{"formula": "β-Si3N4", "sg": "P63/m", "case": "As on Si's site, charge 0, spin 1/2, about Cs symmetry, nucleus: N with 3 Si at 1.72 to 1.74 Å, 4.52 Å from the atom with the most spin, mean of 2 alike", "xc": "PBEsol on HSE06 geometries", "remark": "this charge is never the stable one", "isotropic ¹⁴N hyperfine coupling a [MHz]": 6.97, "axial ¹⁴N hyperfine coupling b (A∥ = a + 2b) [MHz]": 0.52, "quadrupole coupling eQVzz/h of ¹⁴N [MHz]": -2.01, "net spin on the atom (in its Voronoi cell) [electrons]": 0.013}
{"formula": "GaN", "case": "antisite Ga on the N sublattice (GaN), charge 0, spin 1, about C3v symmetry, nucleus: N with 4 Ga at 1.92 to 1.97 Å, 3.39 Å from the atom with the most spin, mean of 3 alike", "xc": "r2SCAN on HSE06 geometries", "remark": "in a test radical the isotropic part was over 25% off the all-electron value", "isotropic ¹⁴N hyperfine coupling a [MHz]": 3.46, "axial ¹⁴N hyperfine coupling b (A∥ = a + 2b) [MHz]": 0.99}